Simulation summary

Compound, Functional, Remark, Periphery-diffusion hopping rate per path along the foot of the step at 25 °C [s⁻¹], Periphery-diffusion hopping rate per path along the foot of the step at 100 °C [s⁻¹], Periphery-diffusion hopping rate per path along the foot of the step at 250 °C [s⁻¹], Periphery-diffusion hopping rate per path along the foot of the step at 400 °C [s⁻¹]
"a single Cu adatom at an A step (with a square microfacet), with Sn in every second site of its edge, of Cu(111)", transition-state theory on r2SCAN+rVV10, "this method missed its lab check on barriers; the adatom is metastable, as it's lower once it enters or rearranges the surface; the added element's arrangement is assumed", 1.1e+08, 8.9e+08, 9.3e+09, 3.4e+10
isolated Cu adatom on Ru(0001) at an A step (square microfacet), transition-state theory on PBEsol, the same calculation in r2SCAN+rVV10 missed its lab check on barriers, 2900, 210000, 2.8e+07, 4.3e+08